First-principles data

With r2SCAN+rVV10, we obtain for a Cl atom (in Cl3Ti; bonded to Ti, and to Rh of the surface; one of 2 alike) of the adsorbed product of the step TiCl4 → TiCl3* + Cl* on pristine rhodium (111) substrate (surface coverage 1.01 nm⁻²) (remark: the product may have lower forms) a Cl–Ti bond length of 2.31 angstrom, a Cl–Rh(surf) bond length of 2.44 angstrom and a height relative to the topmost heavy atom of the surface before adsorption of 2.5 angstrom.

With r2SCAN+rVV10, we obtain for Mo(110)-supported Ag5 cluster (most stable of the structures adsorbed flat) a minimum Ag-Ag interatomic distance in the cluster of 2.83 angstrom, a shortest bond length to surface Mo of 2.72 angstrom, a Q_Bader of the cluster of -1.08 e, a μ_spin(cluster), Hirshfeld of 0.0 μB and a cluster–substrate binding energy excluding the relaxation of the detached cluster (positive = bound) of 9.80 eV.